Calculated properties

La6Sb4O12Se3 (Fd-3m) by r2SCAN → volume per atom 18.6 Å³ per atom
monoclinic F7K2Li2Sr (C2/m, #12) by HSE06 → calculated energy gap 0.60 eV
rhombohedral Rh6V7 (R-3m, #166) by r2SCAN → density of states at the Fermi level 0.78 per eV per atom
Li2B2Se5 (C2/c) by r2SCAN → hole effective mass along the b axis 0.70 m₀, hole mass along an axis tilted 7° from [101] 0.91 m₀, hole mass along an axis tilted 16° from [10−1] 2.0 m₀
hexagonal CaPt2 (P63/mmc, #194) by r2SCAN → bare Drude plasma energy 3.10 eV, lowest bare plasma energy over all polarisations 2.57 eV, quasi-static Q_LSPR (−ε1/ε2) at 633 nm 0.28, solar-weighted absorptance of an optically thick sample 41 %, fraction of daylight transmitted by a 10-nm-thick film 27 %, spectral width of the indefinite-permittivity range 0.00 eV
rhombohedral AgS8Sn3Tl2 (R3m, #160) by r2SCAN+rVV10 → Sn 5s-band center vs. EF (occupied states) -8.60 eV, number of 5p electrons per tin atom in filled states 2.0, number of 3p electrons per sulfur atom in filled states 4.6, S 3p-band center vs. EF (occupied states) -2.96 eV
tetragonal S4Y5Zn (I4/m, #87) by r2SCAN → formation energy -1.90 eV atom⁻¹
La3Ag7Si4 (C2/m) by HSE06 → calculated energy gap 0.00 eV
monoclinic BiCsGeO4 (P21/m, #11) by HSE06 → calculated energy gap 4.71 eV
orthorhombic NiSiY2 (Amm2, #38) by r2SCAN → average QTAIM atomic volume of Y 17.0 Å^3, average QTAIM atomic volume of Ni 24.5 Å^3, average QTAIM atomic volume of Si 27.1 Å^3
rhombohedral F6MnZn (R-3, #148) by GW (G0W0@r2SCAN) → calculated energy gap 5.48 eV
monoclinic C15H15F3O (P21, #4) by r2SCAN+rVV10 → number of 2p electrons per carbon atom in filled states 2.7, VBM-referenced center of mass of the occupied C 2p partial DOS -4.87 eV, number of 1s electrons per hydrogen atom in filled states 0.7, VBM-referenced center of mass of the occupied H 1s partial DOS -5.43 eV, number of 2p electrons per oxygen atom in filled states 4.3, VBM-referenced center of mass of the occupied O 2p partial DOS -4.78 eV
CrCu13Ge3S16 colusite by r2SCAN → volume magnetization μ0M 0.013 T, Fermi-level spin polarization -7 %
scheelite-type MoO4Ra by r2SCAN → splitting of the top two valence bands 0.00 eV
hexagonal FeHf6Te2 (P-62m, #189) by r2SCAN → nearest-neighbour bond length d(Hf–Fe) 2.57 Å, nearest-neighbour bond length d(Hf–Te) 2.95 Å
orthorhombic Al4AuRu3 (Pmmm, #47) by r2SCAN → Re εr at 633 nm wavelength 7.8, Im(ε) at 633 nm 15